Q: What does TPSS give for a Si(Al) center (4-fold site) in Hf2Zr2Al2C5 (Cm) (1 in 6) (remark: doubtful: it includes the strain energy of another functional's geometry)?
A: The energy of substitution is 0.01 eV.

Q: What does r2SCAN meta-GGA give for L12 VPd3(111) (6.6 Å film)?
A: The spin polarisation near the Fermi level is 56.39 % and the maximum site-projected spin moment is 2.236 μ_B.

Task: estimate the DFT (PBEsol) result for Zr2MoGe6 (C222).
Answer: theoretical band gap 0.00 eV

Q: What does PBEsol+D3(BJ) give for P substituting for Ge (site 1 of 5) in Sn5Ge5Si2 (P3m1) (1 in 15)?
A: The theoretical energy gap between occupied and unoccupied states is 0.000 eV.

Q: What does HSE06 hybrid DFT give for PtSiGe (P4/mmm)?
A: The electronic density of states near the Fermi level (within about 0.4 eV) is 0.288 states/eV per atom.

Task: estimate the r2SCAN meta-GGA result for MnFeS3(010) (P2_1/m) (8.1 Å film).
Answer: electronic density of states near the Fermi level (within about 0.2 eV) 0.422 states/eV per atom, spin polarisation near the Fermi level 64.34 % and maximum site-projected spin moment 3.562 μ_B

Q: What does r²SCAN+rVV10 give for an I(Se) center in CdHgC4N4Se4 (P1) (1 in 8)?
A: The total spin moment ms of the cell is 1 μ_B and the maximum site-projected spin moment is 0.278 μ_B.

Task: estimate the DFT-LDA result for HfTiNi4 (F-43m).
Answer: electronic density of states near the Fermi level (within about 0.4 eV) 1.188 states/eV per atom

Task: estimate the r²SCAN+D3(BJ) result for the (100) surface of Sr2CeO4 (Pbam) (15.2 Å film) (remark: doubtful: it includes the strain energy of another functional's geometry).
Answer: specific surface energy 1.39 J/m^2

Q: What does HSE06 hybrid DFT give for Y2SnN(11-20) (P6_3/mmc) (8.7 Å film)?
A: The work function Φ is 2.97 eV.

Q: What does HISS give for Rb2PdH4 (I4/mmm)?
A: The theoretical largest gap near EF is 4.316 eV and the theoretical energy gap between occupied and unoccupied states is 4.316 eV.

Task: estimate the DFT (PBEsol) result for a (010)-oriented film of Ti2Al (about 9 Å thick, with Ga for the outermost Al).
Answer: electronic density of states near the Fermi level (within about 0.2 eV) 1.144 states/eV per atom, spin polarisation near the Fermi level -0.30 % and maximum site-projected spin moment 0.227 μ_B

Q: What does r2SCAN meta-GGA give for a Cd(Zn) center in Mg2ScZn (P4mm) (1 in 8)?
A: The a-axis lattice constant is 3.195 Å, the c-axis lattice parameter is 8.080 Å, the average distance from the impurity site to the 12 nearest atoms is 3.010 Å and the atomic volume change ΔΩ/Ω0 is 1.145 %.

Q: What does HSE06 hybrid DFT give for a V(O)⁰ center (next to 2 Ti) in Ba3ZrTi2O9 (Amm2) (30-atom cell, from the pure elements) (remark: doubtful: it includes the strain energy of another functional's geometry)?
A: The formation enthalpy is 6.01 eV.

Task: estimate the HSEsol result for the (10-11) surface of MgHfO3 (R-3) (8.7 Å film).
Answer: theoretical band gap 5.07 eV

Q: What does rev-vdW-DF2 give for an atomically thin sheet of BaSeS (Cmcm) (3 layers)?
A: The E_vac − E_CBM is 3.92 eV.

Task: estimate the HISS result for the (11-20) surface of CoRhF6 (R-3) (5.0 Å film) (remark: doubtful: this k-mesh is coarse for a metal).
Answer: E_vac − E_CBM 6.58 eV

Q: What does r2SCAN meta-GGA give for TaRhCuNi3 (R3m)?
A: The polycrystalline transverse sound velocity is 3.071 km s⁻¹ and the elastic Debye temperature θD is 445.3 K.

Q: What does HSE06 hybrid DFT give for the (110) surface of Y3ScAl4 (P4/mmm) (4.9 Å film)?
A: The electronic density of states near the Fermi level (within about 0.2 eV) is 0.562 states/eV per atom.

Task: estimate the vdW-DF3-opt2 result for HfPt2O6(10-11) (P-31m) (12.5 Å film) (remark: doubtful: it includes the strain energy of another functional's geometry).
Answer: specific surface energy 1.70 J/m^2

Task: estimate the HSE06 hybrid DFT result for RbLiCl2(100) (P4/nmm) (4.7 Å film).
Answer: specific surface energy 0.17 J/m^2

Task: estimate the HSE06 hybrid DFT result for Y6Au5Sn(010) (Cmmm) (7.6 Å film).
Answer: theoretical band gap 0.00 eV

Task: estimate the vdW-DF3-opt1 result for a (001) film of Hf2Ta3 (about 9 Å thick ({433} on the underlying cubic axes), with Zr for the outermost Hf).
Answer: work function Φ 3.50 eV

Task: estimate the DFT (PBEsol) result for a V(Pd)⁰ center in MnFePdNi (Cm) (32-atom cell).
Answer: electronic density of states near the Fermi level (within about 0.4 eV) 1.393 states/eV per atom, spin polarisation near the Fermi level -5.19 % and maximum site-projected spin moment 2.267 μ_B

Task: estimate the optB88-vdW result for a Cl(O) center (site 3 of 4) in Ba2LaCu3O7 (LaBCO) (P4mm) (1 in 28) (remark: doubtful: it includes the strain energy of another functional's geometry).
Answer: energy of substitution 1.56 eV

Task: estimate the r2SCAN meta-GGA result for Sr3Al2SnGe(100) (Imm2) (10.8 Å film).
Answer: specific surface energy 0.92 J/m^2

Task: estimate the HSE06 hybrid DFT result for LaCoPdP2 (P4/nmm) (remark: doubtful: it includes the strain energy of another functional's geometry).
Answer: enthalpy of formation -1.08 eV atom⁻¹

Q: What does DFT-LDA give for Na2PtS2(010) (Immm) (9.9 Å film)?
A: The work function Φ is 4.95 eV.

Q: What does TASK give for Mg3Y3ZnSi2 (P-62m)?
A: The electronic density of states near the Fermi level (within about 0.4 eV) is 0.375 states/eV per atom.

Task: estimate the TM result for Au8In2Ge(001) (Immm) (5.9 Å film).
Answer: work function Φ 4.58 eV

Task: estimate the HSEsol result for a (001)-oriented surface of CdSe (cadmium(II) selenide) (P4_2/mnm) (6.5 Å film).
Answer: E_vac − E_CBM 3.92 eV
In the lab, CdSe (hexagonal, P63mc) shows an electron affinity of 4.95 eV.

Task: estimate the DFT (PBEsol) result for Ca2Pd (P31m).
Answer: electronic density of states near the Fermi level (within about 0.4 eV) 0.464 states/eV per atom